Relaxed structures from a DFT study of an N vacancy near the interface of HfO2 on GaN(0001)

They can include metastable forms and reference structures, such as a clean host or a free molecule. Learned potentials proposed many of the starting structures, and made any amorphous part.

A periodic cell (Ga150H8Hf72N149O146, charge +1), relaxed in HSE06:
525
Lattice="11.037 11.47 0 -11.92 11.47 0 0.3635 -0.1144 23.3649" pbc="T T T"
N -2.563 2.58 0.097
N -6.577 6.392 0.106
N 4.729 6.474 0.137
N -1.128 7.877 0.127
N -10.488 10.258 0.099
N 0.996 10.317 0.115
N -5.19 11.906 0.092
N 6.253 11.905 0.099
N -2.977 14.091 0.082
N -6.157 14.901 0.078
N 5.33 14.862 0.098
N 2.113 15.48 0.13
N -0.964 16.214 0.149
N 1.395 18.515 0.15
N -1.682 19.358 0.075
N 0.584 1.588 0.169
N 2.624 3.89 0.248
N -4.45 8.643 0.207
N 6.969 8.653 0.201
N -7.292 9.344 0.203
N 4.144 9.409 0.236
N 0.104 13.079 0.208
N -0.629 4.67 0.278
N -3.464 5.651 0.27
N -2.143 10.939 0.328
N 9.316 10.931 0.33
N -8.253 12.434 0.307
N -3.964 17.143 0.274
N 3.223 12.496 0.407
Ga 1.192 5.133 0.689
Ga -2.621 9.083 0.729
Ga -8.675 10.584 0.739
Ga 3.927 16.054 0.733
Ga 0.099 19.91 0.697
Ga -3.116 20.55 0.72
Ga -3.939 3.797 0.799
Ga 4.36 4.614 0.752
Ga 0.691 8.461 0.77
Ga -5.625 10.083 0.842
Ga 2.787 10.656 0.795
Ga -3.431 12.333 0.803
Ga 8.015 12.306 0.799
Ga -6.537 13.128 0.841
Ga -1.204 14.407 0.838
Ga -4.387 15.283 0.778
Ga 0.801 16.759 0.809
Ga -2.119 17.603 0.814
Ga -0.789 2.859 0.858
Ga -1.652 6.137 0.875
Ga 6.56 6.887 0.95
Ga 3.344 7.71 0.91
Ga 5.822 10.109 0.872
Ga 4.948 13.12 0.903
Ga 1.79 13.702 0.911
Ga 3.125 19.088 0.886
Ga -4.843 6.871 0.952
Ga -0.344 11.401 1.019
Ga -9.662 13.616 0.954
Ga -0.782 22.85 0.976
N 4.446 4.6 2.74
N 1.349 5.353 2.686
N -2.594 9.151 2.725
N -8.748 10.675 2.738
N 3.996 16.058 2.726
N 0.062 19.872 2.7
N -3.052 20.611 2.719
N -0.805 2.988 2.817
N -3.905 3.827 2.766
N -1.714 6.129 2.814
N 6.641 6.871 2.846
N 3.559 7.651 2.847
N 0.503 8.426 2.763
N -5.651 9.987 2.792
N 5.815 9.989 2.814
N 2.72 10.693 2.783
N -3.452 12.248 2.759
N 8.016 12.236 2.764
N -6.55 13.026 2.779
N 4.935 13.026 2.829
N 1.815 13.748 2.844
N -1.252 14.491 2.798
N -4.353 15.298 2.751
N 0.902 16.803 2.765
N -2.16 17.585 2.771
N 3.134 19.1 2.811
N -4.817 6.867 2.851
N -0.38 11.434 2.906
N -9.658 13.714 2.867
N -0.823 22.887 2.874
Ga -2.586 2.537 3.425
Ga 2.684 4.077 3.371
Ga -0.396 4.812 3.386
Ga -3.465 5.6 3.445
Ga 4.865 6.363 3.437
Ga 1.785 7.12 3.412
Ga -1.258 7.917 3.408
Ga -4.346 8.678 3.409
Ga 7.119 8.675 3.418
Ga -7.422 9.427 3.393
Ga 4.044 9.437 3.425
Ga -10.498 10.146 3.413
Ga -2.174 10.925 3.424
Ga 9.302 10.915 3.41
Ga -5.215 11.759 3.417
Ga 6.264 11.753 3.448
Ga -8.304 12.447 3.417
Ga 3.16 12.472 3.424
Ga -3.028 14.024 3.416
Ga -6.132 14.819 3.393
Ga 5.351 14.821 3.408
Ga 2.245 15.548 3.409
Ga -0.85 16.292 3.414
Ga -3.918 17.074 3.423
Ga 4.443 17.817 3.431
Ga 1.35 18.589 3.392
Ga -1.706 19.374 3.378
Ga 0.497 1.738 3.486
Ga 0.98 10.166 3.462
Ga 0.054 13.239 3.477
N 2.697 4.073 5.343
N -6.119 14.787 5.348
N -1.71 19.362 5.349
N 0.496 1.758 5.417
N -0.384 4.821 5.361
N -3.468 5.598 5.39
N 4.904 6.365 5.385
N 1.806 7.113 5.376
N -1.265 7.896 5.373
N -4.345 8.655 5.364
N 7.126 8.653 5.373
N -7.432 9.41 5.35
N 4.042 9.416 5.382
N 0.953 10.171 5.407
N -2.155 10.934 5.374
N 9.322 10.928 5.365
N -5.218 11.719 5.361
N 6.258 11.713 5.386
N -8.313 12.461 5.362
N 3.157 12.471 5.372
N 0.051 13.242 5.413
N -3.026 14.009 5.377
N 8.454 14 5.384
N 5.361 14.788 5.359
N 2.26 15.545 5.366
N -0.836 16.298 5.376
N -3.917 17.073 5.376
N 4.468 17.831 5.373
N 1.369 18.589 5.356
N 0.512 21.632 5.369
Ga 2.278 2.276 5.972
Ga -0.82 3.049 6.028
Ga 4.466 4.58 5.984
Ga 1.373 5.334 6.01
Ga -1.695 6.109 6.008
Ga -4.801 6.878 6.005
Ga 6.671 6.876 6.014
Ga 3.575 7.636 6.009
Ga 0.493 8.388 6.029
Ga -2.589 9.157 6.028
Ga 8.886 9.152 6.022
Ga -5.671 9.927 5.986
Ga 5.805 9.924 6.013
Ga -8.757 10.676 5.988
Ga 2.723 10.686 6.015
Ga -0.387 11.447 6.008
Ga 11.091 11.433 5.996
Ga -3.459 12.218 6.01
Ga 8.02 12.209 6.019
Ga -6.545 12.99 5.968
Ga 4.929 12.989 5.977
Ga 1.831 13.749 5.987
Ga -1.267 14.523 6.036
Ga -4.352 15.286 5.996
Ga 7.131 15.28 6
Ga 4.03 16.051 5.991
Ga 0.929 16.811 6.004
Ga -2.15 17.584 6.008
Ga 3.137 19.104 5.988
Ga 0.048 19.855 6.006
N 2.282 2.271 7.921
N 4.485 4.573 7.932
N -5.674 9.912 7.935
N -8.763 10.674 7.933
N 11.092 11.449 7.947
N -6.532 12.969 7.906
N 4.942 12.965 7.916
N 1.836 13.742 7.931
N -4.338 15.275 7.95
N 7.144 15.269 7.949
N 4.045 16.044 7.931
N 3.136 19.096 7.949
N -0.808 3.048 8.004
N 1.381 5.333 7.979
N -1.698 6.103 7.974
N -4.802 6.876 7.963
N 6.672 6.875 7.977
N 3.577 7.628 7.974
N 0.489 8.384 7.987
N -2.585 9.158 7.983
N 8.887 9.155 7.981
N 5.802 9.91 7.962
N 2.718 10.679 7.961
N -0.382 11.457 7.959
N -3.449 12.2 7.963
N 8.024 12.192 7.97
N -1.253 14.521 8.009
N 0.934 16.805 7.971
N -2.151 17.575 7.973
N 0.04 19.851 7.964
Ga 2.728 4.049 8.546
Ga -8.298 12.468 8.518
Ga 3.176 12.474 8.54
Ga 5.364 14.746 8.527
Ga -6.116 14.75 8.533
Ga 2.284 15.521 8.538
Ga 0.498 21.648 8.547
Ga 0.533 1.747 8.579
Ga -0.381 4.847 8.636
Ga -3.474 5.596 8.574
Ga 4.902 6.354 8.602
Ga 1.819 7.121 8.615
Ga -1.281 7.883 8.645
Ga -4.352 8.662 8.622
Ga 7.123 8.66 8.643
Ga -7.433 9.407 8.576
Ga 4.045 9.409 8.607
Ga 0.941 10.183 8.572
Ga -2.124 10.931 8.634
Ga 9.351 10.925 8.635
Ga -5.225 11.685 8.565
Ga 6.248 11.685 8.588
Ga 0.09 13.224 8.594
Ga -3.032 13.981 8.58
Ga 8.45 13.973 8.576
Ga -0.831 16.322 8.633
Ga -3.921 17.069 8.59
Ga 4.464 17.827 8.582
Ga 1.376 18.592 8.593
Ga -1.728 19.352 8.639
N -8.267 12.465 10.442
N 5.375 14.721 10.449
N 2.764 4.029 10.485
N -3.496 5.581 10.523
N -7.445 9.407 10.531
N 0.938 10.192 10.508
N -5.208 11.661 10.507
N 6.258 11.666 10.536
N 3.2 12.477 10.464
N 8.451 13.945 10.548
N -6.105 14.725 10.464
N 2.322 15.505 10.473
N -3.941 17.057 10.544
N 4.44 17.822 10.547
N 0.494 21.655 10.48
N 0.567 1.751 10.558
N -0.367 4.849 10.649
N 4.879 6.348 10.575
N 1.802 7.113 10.602
N -1.286 7.878 10.606
N -4.359 8.669 10.574
N 7.114 8.669 10.6
N 4.034 9.413 10.566
N -2.094 10.932 10.597
N 9.377 10.928 10.6
N 0.125 13.233 10.569
N -3.028 13.957 10.556
N -0.82 16.328 10.645
N 1.357 18.583 10.576
N -1.733 19.348 10.599
Ga -0.804 3.019 11.048
Ga -8.772 10.704 11.048
Ga 7.108 15.249 11.037
Ga 2.376 2.25 11.099
Ga 4.521 4.521 11.132
Ga 1.474 5.275 11.142
Ga -4.808 6.885 11.126
Ga 0.472 8.444 11.131
Ga 2.709 10.717 11.084
Ga -3.471 12.137 11.145
Ga -6.511 12.948 11.125
Ga 1.929 13.739 11.12
Ga -1.243 14.499 11.063
Ga -4.373 15.256 11.059
Ga 4.086 15.996 11.098
Ga 1.023 16.747 11.114
Ga 0.028 19.91 11.106
Ga 6.665 6.887 11.159
Ga 3.568 7.653 11.204
Ga -5.703 9.931 11.237
Ga 11.14 11.432 11.234
Ga 8.001 12.131 11.162
Ga 4.955 12.962 11.151
Ga 3.124 19.119 11.172
Ga -1.773 6.114 11.282
Ga -2.6 9.157 11.329
Ga 8.88 9.154 11.34
Ga 5.775 9.937 11.281
Ga -0.338 11.447 11.251
Ga -2.218 17.593 11.301
O -8.98 10.988 12.836
O -0.888 2.758 12.898
H 8.86 9.248 12.897
H -2.642 9.259 12.887
O 2.508 11.025 12.87
O -6.483 12.693 12.928
O -1.31 14.261 12.916
O 7.068 15.124 12.906
O -4.402 15.159 12.937
O 4.361 15.683 12.922
O 1.603 16.723 12.928
O 2.09 5.279 12.954
O -5.064 6.874 12.969
O 6.407 6.87 13.01
O 0.65 8.616 13.011
O 4.922 12.744 12.951
O -9.398 13.781 12.986
O 2.064 13.865 13.02
O -7.133 15.68 12.965
O 0.193 20.079 12.981
O -2.211 6.223 13.052
O 3.409 7.867 13.096
O -5.82 9.905 13.098
O -11.581 11.504 13.111
O -0.099 11.547 13.125
O -3.579 12.082 13.067
O 7.867 12.059 13.096
O -2.643 17.726 13.082
O 2.953 19.315 13.059
O 5.674 9.906 13.15
Hf 0.69 1.899 13.919
Hf 1.555 7.042 13.911
Hf -3.088 13.942 13.88
Hf 8.373 13.928 13.881
Hf 1.091 18.496 13.878
Hf 0.261 13.392 13.979
Hf -5.039 5.078 14.072
Hf -7.952 12.24 14.085
Hf -5.512 16.55 14.11
Hf -6.335 8.004 14.154
Hf 5.155 8.037 14.201
Hf 3.489 12.293 14.159
Hf -10.246 10.167 14.322
Hf 1.241 10.199 14.341
Hf 2.897 15.796 14.3
Hf 3.335 4.325 14.366
O 4.698 6.031 14.642
Hf -4.58 11.051 14.551
Hf 6.913 11.07 14.637
O 4.266 17.48 14.592
O -0.029 5.99 14.694
O -0.48 17.451 14.693
O 1.426 3.439 15.037
O -2.493 4.083 15.018
Hf -2.05 6.178 14.986
O -4.672 9 14.965
O 6.834 9 15.027
Hf -2.487 17.657 15.015
O -8.378 10.437 15.125
O -2.877 15.553 15.051
O 3.103 10.454 15.17
O -10.039 12.277 15.161
O 1.439 12.269 15.151
O 1.052 14.866 15.213
O -0.983 1.815 15.355
O -1.45 13.283 15.357
O -7.895 13.922 15.357
O 3.54 14 15.441
O 1.984 17.359 15.395
O 2.414 5.905 15.466
O -4.049 6.292 15.543
O 1.474 8.275 15.509
O -6.304 11.782 15.529
O 5.156 11.862 15.531
O -4.178 13.172 15.477
O 7.34 13.179 15.524
O 1.012 19.752 15.45
O -4.484 17.701 15.582
O -0.154 10.139 15.791
O -5.948 15.53 15.823
O 5.6 15.548 15.764
O -0.54 21.662 15.839
O -2.946 10.726 15.869
O 8.579 10.738 15.912
O -7.183 8.335 16.084
O 4.288 8.38 16.138
O -1.783 7.934 16.195
Hf 0.693 4.896 16.297
Hf 0.264 16.421 16.33
O -2.223 19.416 16.256
Hf -3.635 8.842 16.637
Hf 7.855 8.886 16.718
Hf -1.187 11.635 16.672
Hf 10.302 11.679 16.708
Hf -5.814 13.631 16.678
Hf 5.563 13.695 16.693
O -1.561 5.266 16.827
Hf -7.261 10.307 16.817
Hf -9.339 13.475 16.846
Hf -2.139 3.111 16.876
Hf 4.217 10.416 16.852
Hf -2.5 14.609 16.89
O -1.922 16.745 16.885
Hf 2.993 7.12 17.018
Hf 2.084 13.697 17.02
Hf 2.534 18.559 16.991
O 2.475 4.077 17.154
Hf -0.017 8.544 17.16
O -5.242 10.073 17.188
O 6.24 10.186 17.168
Hf -0.416 20.057 17.18
O 4.588 5.822 17.348
O 4.225 17.321 17.308
Hf -4.791 5.452 17.412
O 1.985 15.839 17.384
Hf -5.285 16.912 17.428
O 0.365 18.093 17.439
O 0.723 6.527 17.503
O -4.34 14.906 17.548
O -0.183 3.655 17.636
O 0.421 12.666 17.563
O 7.084 14.907 17.584
O -0.514 15.054 17.6
O 0.91 1.302 17.682
O -8.388 11.822 17.655
O 3.115 12.006 17.672
O 1.689 20.376 17.839
O -4.509 7.473 17.891
O 6.868 7.497 17.906
O 2.023 8.833 17.935
O -2.088 12.906 18.03
O 9.378 12.923 18.035
O 3.992 14.324 18.076
O -0.784 10.19 18.187
O -7.662 14.046 18.181
O -1.295 21.687 18.21
O -5.742 12.369 18.338
O 5.626 12.392 18.358
Hf 3.744 4.48 18.725
O -3.21 9.545 18.659
O 8.16 9.588 18.71
Hf -1.136 5.584 18.814
O 4.378 9.834 18.844
Hf 3.401 16.214 18.806
O -3.085 5.746 18.858
O -7.059 9.993 18.907
Hf -1.59 17.114 18.884
O -3.546 17.299 18.868
O 2.946 6.445 19.082
O -1.102 7.618 19.078
O 2.649 18.21 19.066
O -1.3 19.111 19.103
Hf -5.013 10.535 19.168
Hf 6.336 10.596 19.202
Hf -0.372 13.728 19.192
O -6.101 16.123 19.173
Hf 0.093 2.416 19.275
O 1.758 14.16 19.345
O 5.426 16.338 19.258
O 1.865 3.602 19.567
Hf -7.535 12.344 19.595
Hf 3.837 12.688 19.617
O -1.821 15.198 19.641
O -1.437 3.722 19.697
Hf -3.488 7.58 19.699
Hf -8.586 8.911 19.706
Hf 2.724 9.178 19.763
Hf -4.154 19.072 19.776
Hf -1.758 10.432 19.948
Hf 9.629 10.536 19.944
O -0.089 0.66 20.34
O 2.298 10.973 20.275
O -4.985 8.873 20.4
O -9.072 10.704 20.418
O -3.495 11.591 20.415
O 7.874 11.659 20.444
O -0.572 12.068 20.368
O 6.386 8.955 20.499
O 1.386 7.828 20.724
O 5.219 11.569 20.747
O -6.358 13.841 20.735
O 5.073 14.013 20.703
O -6.097 11.429 20.776
O 0.924 16.644 20.784
O 3.906 4.624 20.911
O 0.957 19.429 20.875
O -2.869 20.19 20.926
O -2.353 8.721 21.025
O 3.462 16.207 20.965
O -1.272 5.886 21.059
Hf 2.876 6.463 21.064
O -7.429 7.922 21.107
O 3.93 8.141 21.122
O -9.086 13.036 21.054
Hf -5.77 15.751 21.093
O -1.865 17.383 21.074
O -4.527 6.458 21.2
O -0.178 9.854 21.178
O -3.967 14.847 21.25
Hf 5.712 15.911 21.169
O -5.207 17.915 21.162
O -0.778 21.38 21.215
Hf -0.552 7.808 21.337
O -0.211 14.343 21.288
O 7.46 14.888 21.298
Hf -1.06 19.32 21.254
O 0.189 2.992 21.383
O 2.496 13.015 21.45
Hf -4.756 12.753 21.494
Hf 6.608 12.835 21.516
Hf 1.725 14.874 21.456
Hf 2.212 17.947 21.457
Hf 2.153 3.409 21.591
Hf -10.489 11.437 21.594
Hf -1.531 3.948 21.746
Hf 0.952 11.549 21.682
Hf -1.903 15.399 21.677
O 1.604 5.432 22.083
Hf -5.652 8.021 22.053
Hf 5.697 8.085 22.153
H -3.696 17.24 22.645
H -3.235 5.795 22.653
H -1.691 10.841 22.683
H 9.779 10.826 22.686
H -7.922 12.444 22.661
H 3.533 12.484 22.755
